DFT results

HSE06 hybrid DFT gives the neutral H interstitial in tetragonal Ag₂CuSnTe₄ in I4̄2m, #121 (relative to the pure elements, supercell of 32 atoms) (remark: doubtful: it includes the strain energy of another functional's geometry) a ΔEf of 0.24 eV.
r2SCAN meta-GGA gives neutral antisite Zn on the Mg sublattice in tetragonal MgPd₅Zn₂ in I4/mmm, #139 (relative to the pure elements, supercell of 32 atoms) a ΔEf of 0.62 eV.
r2SCAN meta-GGA gives a neutral missing La atom (site 2 of 3) in monoclinic La₅O₁₂Ti₂ in C2/m, #12 (relative to the pure elements, supercell of 38 atoms) a ΔEf of 15.44 eV.
r2SCAN meta-GGA predicts that a neutral Pt vacancy in K2PtTe2 in C2/m (35-atom cell, from the pure elements) has a ΔEf of 2.10 eV.
HSE06 hybrid DFT predicts that a neutral missing Zn atom (next to 10 Pt and 2 Zn) in orthorhombic Pt₅Zn₃ in Cmmm, #65 (Pt-rich limit, 32-atom supercell) (remark: doubtful: it includes the strain energy of another functional's geometry) has a ΔEf of 1.12 eV.
r2SCAN meta-GGA gives neutral antisite Pt on the Ca sublattice in hexagonal Al₆CaPt₄ in P6̄m2, #187 (relative to the pure elements, supercell of 66 atoms) a ΔEf of 3.47 eV.
mBEEF gives a neutral missing O atom (next to 1 Mg, 2 Sn and 1 Zn) in monoclinic MgO₈Sn₂Zn₃ in C2/m, #12 (relative to the pure elements, supercell of 28 atoms) (remark: doubtful: it includes the strain energy of another functional's geometry) a ΔEf of 4.84 eV.
DFT-LDA gives a neutral missing Se atom (site 2 of 3) in monoclinic Cd₅S₂Se₃ in Cm, #8 (relative to the pure elements, supercell of 30 atoms) a ΔEf of 2.52 eV.
SCAN+rVV10 gives a neutral missing Ba atom (4-fold site) in tetragonal As₂Ba₅Bi in I4/mcm, #140 (relative to the pure elements, supercell of 32 atoms) (remark: doubtful: it includes the strain energy of another functional's geometry) a ΔEf of 1.03 eV.
r2SCAN meta-GGA predicts that a neutral missing Ag atom (site 3 of 3) in triclinic Ag₅Ga₄Zn₂ in P1̄, #2 (relative to the pure elements, supercell of 33 atoms) has a ΔEf of 0.51 eV.
HSE06 hybrid DFT gives a neutral F interstitial in cubic F₃Lu in Pm3̄m, #221 (Lu-rich limit, 32-atom supercell) a ΔEf of 6.37 eV.
PET-MAD-S 1.6 (machine-learned potential) gives a neutral Al-on-La antisite in La2Cu3ZnAl4 in P-4m2 (30-atom cell, from the pure elements) a ΔEf of 3.43 eV.
GGA-PBEsol gives neutral antisite Pd on the In sublattice in tetragonal InMnPd₆ in P4/mmm, #123 (relative to the pure elements, supercell of 32 atoms) a ΔEf of 1.82 eV.
SevenNet-l3i5 (machine-learned potential) gives neutral antisite Li on the Si sublattice in orthorhombic Li₂O₃Si in Cmc2₁, #36 (relative to the pure elements, supercell of 36 atoms) (remark: doubtful: this method may have relaxed the cell to another structure than the given one) a ΔEf of 7.33 eV.
BLYP gives neutral antisite Ir on the Ag sublattice in tetragonal AgIrRu₆ in P4/mmm, #123 (relative to the pure elements, supercell of 32 atoms) (remark: doubtful: it includes the strain energy of another functional's geometry) a ΔEf of -2.48 eV.
PET-OMat-S (machine-learned potential) predicts that a neutral Mg-on-Zn antisite (site 2 of 4) in Mg3Zn8Sn in P3m1 (36-atom cell, from the pure elements) has a ΔEf of 0.07 eV.
SevenNet-l3i5+D3(BJ) (machine-learned potential) predicts that neutral antisite Cd on the Mg sublattice in monoclinic Cd₃MgO₈Sn₂ in Pm, #6 (relative to the pure elements, supercell of 56 atoms) has a ΔEf of 3.20 eV.
HSE06 hybrid DFT gives a neutral Ta vacancy in Hf3TaN4 in Pmm2 (32-atom cell, from the pure elements) (remark: doubtful: it includes the strain energy of another functional's geometry) a ΔEf of 2.23 eV.
GGA-PBEsol gives a neutral Sb interstitial in Ga6P3As2Sb in Pmm2 (24-atom cell, from the pure elements) a ΔEf of 3.14 eV.
GGA-PBEsol gives a neutral missing In atom (site 1 of 2) in rhombohedral Al₄As₇GaIn₂ in R3m, #160 (relative to the pure elements, supercell of 42 atoms) (remark: doubtful: it relaxed to a cell whose proportions differ from the given one's by over 8%) a ΔEf of 2.78 eV.
DFT-LDA predicts that a neutral missing Cu atom in cubic CuPd₆Pt in Fm3̄m, #225 (relative to the pure elements, supercell of 32 atoms) (remark: doubtful: it includes the strain energy of another functional's geometry) has a ΔEf of 1.63 eV.
HSE06 hybrid DFT predicts that neutral antisite Sn on the Pb sublattice (site 3 of 3) in orthorhombic Pb₆S₇Sn in Immm, #71 (relative to the pure elements, supercell of 28 atoms) (remark: doubtful: it includes the strain energy of another functional's geometry) has a ΔEf of 0.47 eV.
PET-OMat-S (machine-learned potential) gives a neutral missing Au atom (next to 3 Au, 3 In and 5 Ni) in trigonal Au₃In₃Ni₃Pd in P3m1, #156 (relative to the pure elements, supercell of 30 atoms) a ΔEf of 1.53 eV.
rVV10 gives the neutral H interstitial in orthorhombic S₃SeW₂ in Imm2, #44 (relative to the pure elements, supercell of 24 atoms) a ΔEf of 1.35 eV.